First-principles data

Sb2SeTe2(010) surface [Cm], slab thickness = 8.4 Å
functional: PBE
electron affinity: 4.0 eV

Sr2HfO4(010) surface [Pbam], slab thickness = 15.5 Å
functional: PBE0@PBE
electron affinity: 0.9 eV

Ta2O5 [Cmmm], N atom occupying an O lattice site (site 2 of 3), 5% N doping
functional: PBE
net spin moment of the cell: 1.001 μB
largest spin moment on one atom: 0.456 μB

Si [R-3m], substitutional Ga impurity, doped at 1 in 32, biaxially strained by -2.4% in the (111) plane
functional: SCC-DFTB (tight binding)
computed widest gap near the Fermi level: 1.238 eV
computed gap between filled and empty levels: 0.000 eV
experiment: undoped Si (crystalline, Fd-3m): band gap 1.1 eV

PtAu3 [C2/m]
functional: PBEsol
energy of formation: 0.0 eV/atom

As4P3I3 [Cm], atomically thin sheet, layer count 1
functional: PBE+D3(BJ)
density of states within about 0.2 eV of the Fermi level: 0.377 states/eV per atom

HfZrTaS6, atomically thin sheet
functional: PBE
work function: 5.2 eV

Ge5Si7 [R3], Sn atom occupying a Ge lattice site (site 5 of 5), 1-in-10 replacement
functional: HSE06@PBE
computed widest gap near the Fermi level: 0.854 eV
computed gap between filled and empty levels: 0.854 eV